DFT results

crystal  space group  system  theory  remark  result
AlB2-type yttrium diboride  -  -  SCAN  -  ΔE_f -0.6 eV per atom
B19 AuTi  Pmma, orthorhombic  +1.5% biaxial strain in the (001) plane  PBEsol+DMFT  -  largest local d moment surviving at long times in the paramagnet 0.610 μB; maximum equal-time d-shell moment 1.752 μB; mass enhancement m*/m 1.650
Zn2HgS3  R3m, rhombohedral  -  PBEsol  doubtful  static relative permittivity 12
WMoSc2Mg2O8  C2/m, monoclinic  +0.75% uniaxial strain along [010]  r2SCAN  not the ground state  lowest Γ-point phonon frequency excluding acoustic modes (imaginary reported as negative) -267.6 cm⁻¹
Al3NiCo2  C2/m, monoclinic  -1.5% biaxial strain in the (001) plane  PET-OMat-S (machine-learned potential)  -  energy relative to the unstrained structure 3.866 meV/atom; half-trace of the in-plane stress tensor (compression negative) -3.440 GPa
PtAg3Yb4Sb4  P-43m, cubic  -  LAK  doubtful: it includes the strain energy of another functional's geometry  mixing energy relative to YbPtSb and YbAgSb in the F-43m structure 8.925 meV/atom
CuRuTi4  P4/mmm, tetragonal  on the lattice of Ti4RuAg  r2SCAN  -  e-ph resistivity at 300 K (I ∥ ab) 17.81 μΩ cm; e-ph resistivity at 300 K (I ∥ c) 52.05 μΩ cm; e-ph coupling constant 0.246; electron mean free path λ (300 K) 7.851 nm
Mg6CaSr2Sb6  P-31m, trigonal  -  sX-LDA  doubtful: it includes the strain energy of another functional's geometry  mixing energy relative to CaMg2Sb2 and SrMg2Sb2 in the P-3m1 structure 2.731 meV/atom
Ag8La2SrBa  Immm, orthorhombic  -  PBEsol  -  mean atomic volume 25 Å³ per atom
GaPd2La2As  P-6m2, hexagonal  -  LAK  -  density of states within about 0.2 eV of the Fermi energy 0.744 states/eV per atom
Zn3MgTe4  P-43m, cubic  -  PBEsol  -  max. Γ phonon freq. (computed cell) 266.2 cm⁻¹; mixing energy relative to ZnTe and MgTe in the F-43m structure 16.00 meV/atom
Hf2BC  Amm2, orthorhombic  -  HSE06  without LO-TO splitting  highest optical phonon frequency at Γ 567 cm⁻¹
ZnB2O4 (zinc metaborate)  C2/c, monoclinic  -  PBEsol  doubtful: two programs disagree under PBEsol  VRH Poisson's ratio 0.279; v_L (polycrystal) 6.778 km s⁻¹
Zn2GeSeS3  Cm, monoclinic  -  PBEsol+D3  -  ΔE_f -0.6 eV per atom
Sr3Ra3S5O  Cm, monoclinic  -  r2SCAN  -  mean atomic volume 30 Å³ per atom
InIrFeTi  F-43m, cubic  -  r2SCAN  -  lowest Γ-point phonon frequency excluding acoustic modes (imaginary reported as negative) 193.2 cm⁻¹
AlWTi2  P4/mmm, tetragonal  -  PBEsol  -  second-order elastic constant C13 107.1 GPa; second-order elastic constant C33 218.9 GPa; second-order elastic constant C44 87.72 GPa; direction-averaged Drude plasma frequency 4.208 eV; free-carrier plasma energy in the ab plane 4.552 eV; c-axis Drude plasma frequency 3.417 eV
GaHf2P  P63/mmc, hexagonal  -  AM05  -  density of states within about 0.2 eV of the Fermi energy 0.343 states/eV per atom
Y6C3Se2S  C2/m  at 3 GPa  PBEsol  without LO-TO splitting  highest optical phonon frequency at Γ 468 cm⁻¹
La2Pt2SbP  P3m1  -  r2SCAN  -  electrical resistivity at 300 K 68 μΩ cm
TiFeMo  Imma  -  HSE06  -  lowest Γ-point phonon frequency excluding acoustic modes (imaginary reported as negative) 85.21 cm⁻¹
Pt2NbTa  C2/m, monoclinic  -  r2SCAN  -  lowest Γ-point phonon frequency excluding acoustic modes (imaginary reported as negative) 68.61 cm⁻¹
InAlY2I8  P-1, triclinic  -  rVV10  -  ΔE_f -1.4 eV per atom
Ca2Ge2TeSe3  Pm  -  r2SCAN  -  ΔE_f -1.1 eV per atom